MgCd2HgS4 (space group P3m1) / r2SCAN-L / formation energy -0.8 eV per atom
Cr2Ru (space group Fd-3m) / revTPSS (remark: doubtful: it includes the strain energy of another functional's geometry) / formation energy 0.0 eV per atom
ZrMoN (space group P31m) / vdW-DF-C09 (remark: doubtful: it includes the strain energy of another functional's geometry) / formation energy -1.2 eV per atom
Cu2Si (space group Fm-3m, no. 225) / revTPSS / formation energy 0.1 eV per atom
Hf2GeN (space group P63/mmc) / r2SCAN meta-GGA / formation energy -1.2 eV per atom
AsGaIn5P5 (space group P3m1, no. 156) / r2SCAN meta-GGA / formation energy -0.4 eV per atom
LuSbSr (space group I4/mmm, no. 139) / revTPSS (remark: doubtful: it includes the strain energy of another functional's geometry) / formation energy -1.0 eV per atom
YOH (space group R-3m) / MS0 / formation energy -2.5 eV per atom
CdS4Te2Zn5 (space group Cm, no. 8) / HSE06 hybrid DFT / formation energy -0.8 eV per atom
Ce3CoSn (space group Pm-3m, no. 221) / PET-OMat-S (machine-learned potential) / formation energy -0.4 eV per atom
Y2Ga2Se (space group R-3m) / r2SCAN+SOC / formation energy -1.4 eV per atom
AsAuBa2 (space group R-3m, no. 166) / RPA@r2SCAN / formation energy -1.0 eV per atom
O3SrZr (space group R-3, no. 148) / MACE-MPA-0 (machine-learned potential) / formation energy -3.4 eV per atom [experiment: O3SrZr (Pnma): formation enthalpy = -1778.2 kJ/mol (298 K)]
PbZnSe2 (space group Cm) / PET-OMAD-S (machine-learned potential) / formation energy -0.5 eV per atom
CdGeN2 (space group I-42d) / r2SCAN meta-GGA / formation energy -0.1 eV per atom
Mg5PdZn (space group P4/mmm, no. 123) / SG4 / formation energy -0.2 eV per atom